First-principles data

crystal  space group  system  method  remark  enthalpy of formation [eV/atom]  experiment
Zr₂VN₃  P-3m1  -  DFT (PBEsol)  doubtful: it includes the strain energy of another functional's geometry  -1.6  -
Na4AgCl5  Immm  -  PBE+D3  doubtful: it includes the strain energy of another functional's geometry  -1.7  -
Sb₂SSeTe  R3m  -  PBE+D3(BJ)  -  -0.2  -
δ-GaSe  P63mc  -  DFT-LDA  doubtful: it includes the strain energy of another functional's geometry  -0.5  GaSe (phase not stated): formation enthalpy -35 kcal/mol (298 K, combustion calorimetry)
C40 TaSi₂  -  -  vdW-DF-cx  doubtful: it includes the strain energy of another functional's geometry  -0.5  formation enthalpy -119.3 kJ/mol (298 K)
δ′-NbN  P6₃/mmc  -  DFT-LDA  doubtful: it includes the strain energy of another functional's geometry  -1.8  NbN (ε, hexagonal, P63/mmc): formation enthalpy -234 kJ/mol
Sc3GaO6  R-3  -  DFT (PBEsol)  -  -3.1  -
BN  P-6m2  2D form, 1 layer  rev-vdW-DF2  -  -1.3  -